KCu2TaS4 (space group Ama2)
functional: HSE06 hybrid DFT
calculated energy band gap: 3.0 eV